Computed values

## PbAm3I8 (space group P3m1, No. 156)
r²SCAN+rVV10 results
cell volume per atom: 42.5 Å^3/atom